At the LDA level, In<sub>2</sub>Mg<sub>2</sub>S<sub>3</sub>Te<sub>2</sub> in P-3m1, trigonal shows an electron effective mass of 0.27 electron masses.